Simulation summary

diamond-cubic Ge, substitutional Cd, Δμi = 0 for all elements, relative to the elemental phases
functional: HSE06
remark: an unsure finite-size correction; not checked against measurements
formation energy with Fermi level in mid gap: 1.68 eV
most stable charge with Fermi level in mid gap: -1 e
formation energy with Fermi level at valence band top (charge 0): 1.81 eV
formation energy with Fermi level at valence band top (charge -1): 2.06 eV
formation energy with Fermi level at valence band top (charge -2): 2.52 eV

gaseous CFClI2, name: chlorofluorodiiodomethane
functional: CCSD(T)//ωB97X-D3(BJ)
remark: not checked against measurements
adiabatic ionization energy (the cation is rearranged): 9.38 eV
vertical electron affinity: 0.84 eV
adiabatic electron affinity: 1.69 eV
anion vertical detachment energy: 2.49 eV